Computed values

- gaseous NiFCl⁻, doublet, anion of: chlorofluoronickel: ωB97X-D3(BJ) Ni–F separation 1.819 Å, Ni–Cl separation 2.150 Å, Cl–Ni–F angle 180 degrees